Simulation summary

With DFT (PBEsol), we obtain for NaScRuH6 [F-43m, No. 216] a m_e* of 0.75 m₀. With LMBJ, we obtain for InAl4As2Sb3 [Cm, No. 8] (remark: doubtful) a m_e* of 0.28 m₀. With DFT-LDA, we obtain for LiTiRuAs [F-43m, No. 216] a m_e* of 0.70 m₀. With DFT (r2SCAN), we obtain for Rb2Ra2S2O [Cm, No. 8] a m_e* of 0.43 m₀. Calculations on InAl2AsPSb [C2, No. 5] with TPSS yield a m_e* of 0.11 m₀. Calculations on CdZnGeO4 [Pmc21] with hybrid DFT (HSE06) (remark: doubtful: it relaxed to a cell whose proportions differ from the given one's by over 8%) yield a m_e* of 0.26 m₀. With DFT (r2SCAN), we obtain for Cs4RbCuO2S [P4/mmm, No. 123] a m_e* of 0.59 m₀. With mTASK, we obtain for InAlO3 [P21/m] a m_e* of 0.39 m₀. Calculations on FrCs3Br4Cl4 [Amm2, No. 38] with EV93 yield a m_e* of 1.60 m₀. With r²SCAN+D3(BJ), we obtain for Ca2GeSiN4 [I-4] a m_e* of 0.37 m₀. Calculations on InCdBiCl6 [P312] with DFT (r2SCAN) yield a m_e* of 1.05 m₀. Calculations on LiBeP [P4/nmm, No. 129] with DFT-LDA yield a m_e* of 0.33 m₀. With DFT (r2SCAN), we obtain for BaSrMo2O8 [I-4m2, No. 119] a m_e* of 1.17 m₀. With DFT (r2SCAN), we obtain for CaO3 [Aea2] a m_e* of 1.47 m₀. With DFT (r2SCAN), we obtain for SnSi5 [P3m1, No. 156] (remark: doubtful: the gap is so narrow that the bands may be inverted) a m_e* of 0.28 m₀. Calculations on Ca2LaNbO6 [R3, No. 146] with DFT (r2SCAN) (remark: doubtful) yield a m_e* of 2.73 m₀.